{"formula": "La6WO12", "sg": "R-3, no. 148", "xc": "HSE06", "computed least direct gap [eV]": 4.63}
{"formula": "Sc3C2Cl", "sg": "P-3m1, no. 164", "xc": "HSE06", "computed least direct gap [eV]": 1.26}
{"formula": "SrZrN2", "sg": "R-3m, no. 166", "xc": "HSE06", "computed least direct gap [eV]": 1.73}
{"formula": "potassium fluoroselenite", "sg": "P2_1/m, no. 11", "xc": "HSE06", "computed least direct gap [eV]": 5.22, "density [g/cm³]": 2.89, "energy above competing phases [meV/atom]": -42}
{"formula": "KHTeO3", "sg": "P2_1, no. 4", "xc": "r2SCAN+rVV10", "computed least direct gap [eV]": 3.37}
{"formula": "LuHfO3F", "sg": "P2_1, no. 4", "xc": "HSE06", "computed least direct gap [eV]": 5.93}
{"formula": "BaTaO3F", "sg": "Cmc21", "xc": "HSE06", "computed least direct gap [eV]": 5.93}
{"formula": "TiSb2O6", "sg": "P3, no. 143", "xc": "HSE06", "computed least direct gap [eV]": 2.78}
{"formula": "Pb3GeO5", "sg": "P2_1, no. 4", "xc": "HSE06", "computed least direct gap [eV]": 3.40}
{"formula": "Si3Cl4F6", "sg": "P-1", "xc": "HSE06", "computed least direct gap [eV]": 3.15}
{"formula": "Sr2LuSbO6", "sg": "Fm-3m", "xc": "HSE06", "computed least direct gap [eV]": 5.43}
{"formula": "BaHfWO6", "sg": "P312, no. 149", "xc": "r²SCAN", "computed least direct gap [eV]": 3.77}
{"formula": "HgGa2Se2", "sg": "P-3m1, no. 164", "xc": "r2SCAN+rVV10", "computed least direct gap [eV]": 1.39}
{"formula": "ZnBeI4", "sg": "I-4, no. 82", "xc": "HSE06", "computed least direct gap [eV]": 4.34}
{"formula": "Cs2ZnSiTe4", "sg": "I-42m, no. 121", "xc": "HSE06", "computed least direct gap [eV]": 2.31}
{"formula": "SnBrCl", "sg": "Pnma, no. 62", "xc": "HSE06", "computed least direct gap [eV]": 3.75}